Calculated properties

OH-terminated amorphous HfO2 (6.7 OH nm⁻²), reaction [C6H6N]* + HfCpCl3 → Cl* + [C6H6N]Hf(C5H5)Cl2 (HfCpCl3 = trichloro(cyclopentadienyl)hafnium) at a full inhibitor layer of aniline (bound by aniline + OH* → C6H6N* + H2O; 4.2 per nm²), less one molecule per cell,, 1.19 nm² surface unit cell; rev-vdW-DF2//r2SCAN+rVV10 (remark: not checked against measurements; from a constrained structure, not a true saddle; one patch of a glass that a learned potential made); transition-state energy referenced to the reactants at infinite separation: 0.31 eV; reaction barrier from the adsorbed state: 0.94 eV
Ru(0001) (clean surface), reaction [C4H11O3Si]H* + Ru(EtCp)2 → [C4H11O3Si]Ru(EtCp)* + EtCpH (Ru(EtCp)2 = bis(ethylcyclopentadienyl)ruthenium) at a full inhibitor layer of butyltrihydroxysilane (bound by Si(nBu)(OH)3 → SiC4H11O3* + ½ H2; 5.1 per nm²), 1.57 nm² surface unit cell; r2SCAN+rVV10 (remark: not checked against measurements; from a constrained structure, not a true saddle); transition-state energy referenced to the reactants at infinite separation: 4.42 eV; reaction barrier from the adsorbed state: 5.11 eV
bare W(110), reaction MoCl5 → MoCl5* (between the inhibitors) at a full inhibitor layer of FC6H4NH2 (bound by FC6H4NH2 → C6H5NF* + ½ H2; 2.7 per nm²), 1.48 nm² cell; optB88-vdW//r2SCAN+rVV10 (remark: not checked against measurements; the inhibitors move aside, over an unknown barrier; the top may be a constrained point on the way into the layer); transition-state energy referenced to the reactants at infinite separation: 0.46 eV
bare (100) face of TiN, reaction [C8H17S]* + Ru(EtCp)2 → EtCp* + [C8H17S]Ru(EtCp) (Ru(EtCp)2 = bis(ethylcyclopentadienyl)ruthenium) at a full inhibitor layer of 1-octanethiol (bound by OctSH → C8H17S* + ½ H2; 5.6 per nm²), less one molecule per cell,, 1.78 nm² surface unit cell; rev-vdW-DF2//r2SCAN+rVV10 (remark: not checked against measurements; from a constrained structure, not a true saddle; the reference layer relaxed to a lower form); transition-state energy referenced to the reactants at infinite separation: 7.76 eV; reaction barrier from the adsorbed state: 8.28 eV
Cu(111) (clean surface), reaction [C4H3S]* + Ru(tmm)(CO)3 → [C4H3S]Ru(tmm)(CO)2* + CO (Ru(tmm)(CO)3 = tricarbonyl(trimethylenemethane)ruthenium) at a full inhibitor layer of thiophene (bound by thiophene → C4H3S* + ½ H2; 4.7 per nm²), less one molecule per cell,, 1.48 nm² surface unit cell; optB88-vdW//r2SCAN+rVV10 (remark: not checked against measurements; an unconfirmed saddle); transition-state energy referenced to the reactants at infinite separation: 1.18 eV; reaction barrier from the adsorbed state: 2.06 eV
OH-terminated amorphous SiO2 (4.1 OH nm⁻²), reaction [C6H5O]* + MoCl5 → Cl* + [C6H5O]MoCl4 at a full inhibitor layer of phenol (bound by phenol + OH* → C6H5O* + H2O; 4.1 per nm²), 1.45 nm² surface unit cell; r2SCAN+rVV10 (remark: not checked against measurements; one patch of a glass that a learned potential made; the slab has a lower form); transition-state energy referenced to the reactants at infinite separation: 1.97 eV; reaction barrier from the adsorbed state: 2.67 eV; reaction energy to the adsorbed products, relative to the separated reactants: 0.19 eV; energy of the separated products relative to the separated reactants: 0.63 eV